DFT results

Compound, Space group, Case, Method, Remark, Result
tetragonal Cu2ZnCl4, I-42m, -, MACE-MPA-0 (machine-learned potential), -, lowest optical phonon at the zone centre (negative if imaginary) 42.53 cm⁻¹
orthorhombic AlGa2N3, Cmc2_1, -, PBEsol, -, longest distance from N to its first shell of neighbours 1.955 Å
CrB-type yttrium monosilicide, -, [001]–[010] shear strain: +2.25%, PBEsol, -, density of states within about 0.2 eV of the Fermi level 0.530 states/eV per atom; mean Fermi velocity 4.260 10⁵ m/s; energy relative to the unstrained cell 1.747 meV/atom; shear stress 1.152 GPa
Cu2CdSiSe4, I-42m, -, PBEsol, without LO-TO splitting, highest zone-center phonon 402 cm-1